Q: What does r²SCAN give for an ordered Zr$_{0.2}$Ti$_{0.8}$Be(1 0 1) slab (P4/mmm)?
A: The work function is 3.98 eV.

Task: estimate the r²SCAN result for an YNbN$_2$(1 1 2) slab (Pnma).
Answer: work function 3.59 eV

Q: What does r²SCAN give for a Sr$_2$Cu$_3$Ge$_5$(1 2 0) slab (Ibam)?
A: The work function is 3.62 eV.

Task: estimate the r²SCAN result for a Ti$_2$MoGe$_6$(1 3 0) slab (C222).
Answer: work function 4.14 eV

Q: What does r²SCAN give for a Sr$_2$PdSn$_6$(1 1 0) slab (Cmce)?
A: The work function is 3.71 eV.

Task: estimate the r2SCAN+rVV10 result for a Sc$_3$Sb$_2$Se(0 1 0) slab (Immm).
Answer: work function 3.59 eV

Task: estimate the PBEsol result for a pyrite-type RhTe$_2$(1 1 0) slab.
Answer: work function 4.75 eV

Q: What does r²SCAN give for a Hf$_5$Al$_3$N(11$\bar{2}$2) slab (P6$_3$/mcm)?
A: The work function is 3.76 eV.

Task: estimate the r²SCAN result for the (010) surface of Sc3Ga4 (Cmcm).
Answer: work function 3.95 eV

Task: estimate the PBEsol result for the (10-17) surface of Mo3N2 (R-3m).
Answer: work function 4.29 eV

Q: What does r2SCAN+rVV10 give for a Th$_5$As$_4$Se(0 1 1) slab (Immm)?
A: The work function is 3.30 eV.

Q: What does r2SCAN+D4 give for a Zr$_2$PTe$_2$(0001) slab (R$\bar{3}$m)?
A: The work function is 5.15 eV.

Task: estimate the r²SCAN result for a TiGe$_2$(22$\bar{4}$3) slab (P6$_2$22).
Answer: work function 4.17 eV

Task: estimate the PBEsol result for the (013) surface of TaFeGe (Pnma) (no spin).
Answer: work function 4.53 eV

Task: estimate the r²SCAN result for the (101) surface of NiRhP (P4/nmm) (no spin).
Answer: work function 4.73 eV

Q: What does r²SCAN give for a Zr$_3$V$_3$C(1 0 0) slab (Fd$\bar{3}$m)?
A: The work function is 3.61 eV.

Q: What does r²SCAN give for a D03 TaW$_3$(3 3 1) slab?
A: The work function is 4.41 eV.

Q: What does r²SCAN give for an AgAu$_5$Ge(0 0 1) slab (P4/mmm)?
A: The work function is 4.96 eV.

Q: What does r²SCAN give for the (321) surface of Ti2Al (I4/mcm)?
A: The work function is 3.80 eV.

Task: estimate the r²SCAN result for a Tc$_3$FeGa$_4$(1 1 1) slab (P4/mmm).
Answer: work function 4.35 eV

Task: estimate the r2SCAN+rVV10 result for the (110) surface of YB12 (Fm-3m).
Answer: work function 3.63 eV
Experiment gives YB12 (Fm-3m) a work function of 4.59 eV (298 K).

Task: estimate the r²SCAN result for the (0001) surface of HfZrAg2Ga2 (P-6m2).
Answer: work function 2.95 eV

Q: What does r²SCAN give for a LuNbSi(0 0 1) slab (P4/nmm)?
A: The work function is 2.56 eV.

Q: What does r²SCAN give for the (001) surface of Hf2CoGe2 (C2/m) (no spin)?
A: The work function is 3.95 eV.